Task: estimate the PBEsol on r2SCAN geometries result for Bi on Ti's site in Ti2N [P42/mnm] (rich limits set by the pure elements or spontaneous vacancies, ignoring other compounds) (remark: not checked against measurements).
Answer: solution energy of Bi under Ti-rich conditions, relative to bulk Bi 5.36 eV and solution energy of Bi under N-rich conditions, relative to bulk Bi 3.15 eV

Task: estimate the r2SCAN+rVV10 on rescaled r2SCAN geometries result for the V_Nb–F complex in N3Nb4 [I4/mmm, tetragonal] (the lowest of the inequivalent Nb sites, F next to 5 Nb and 12 N, including the vacancy's formation, F taken from F2 gas, removed Nb referred to the pure element) (remark: not checked against measurements).
Answer: solution energy without ZPE correction -1.44 eV and zero-point-corrected dissolution energy (zero-point term from r²SCAN) -1.44 eV